First-principles data

- Sc2BiGaO (P4/mmm): rMS-RPBEl (remark: doubtful: the cell and its end members may not have kept one structure) mixing energy relative to Sc₃GaO and Bi₃GaO in the Pm-3m structure -21.39 meV/atom